Q: What does DFT-PBE give for CoTc$_{3}$ (#221)?
A: The K$_{0}$ is 292 GPa.

Q: What does MACE-MPA-0 (machine-learned potential) give for ordered Hf$_{0.5}$Ti$_{0.5}$N (#187)?
A: The K$_{0}$ is 261 GPa.

Q: What does PET-OMat-S (machine-learned potential) give for Sc$_{4}$AlInN$_{6}$ (#6)?
A: The K$_{0}$ is 193 GPa.

Q: What does PET-OMat-S (machine-learned potential) give for CoNiGeSi (Pmc21)?
A: The K$_{0}$ is 161 GPa.

Q: What does CHGNet 0.3.0 (machine-learned potential) give for InAlN2 (Pmn21)?
A: The K$_{0}$ is 151 GPa.

Task: estimate the PET-OMAD-S (machine-learned potential) result for Ta$_{4}$Nb$_{2}$AsPC$_{4}$ (#8).
Answer: K$_{0}$ 212 GPa

Task: estimate the DFT-PBEsol result for Hg4TeS3 (P-43m).
Answer: K$_{0}$ 54 GPa

Task: estimate the DFT-PBE result for In3GaN4 (P-43m).
Answer: K$_{0}$ 132 GPa

Task: estimate the DFT-PBE result for ordered AlSb$_{0.25}$As$_{0.75}$ (#215).
Answer: K$_{0}$ 62 GPa

Task: estimate the PET-OMat-S (machine-learned potential) result for In$_{2}$Ga$_{4}$AsN$_{5}$ (#8).
Answer: K$_{0}$ 117 GPa

Q: What does DFT (LDA) give for SnGe$_{2}$SeTe$_{2}$ (#156)?
A: The K$_{0}$ is 45 GPa.

Task: estimate the MACE-MPA-0 (machine-learned potential) result for Ni$_{4}$AuCuSn$_{2}$ (#166).
Answer: K$_{0}$ 154 GPa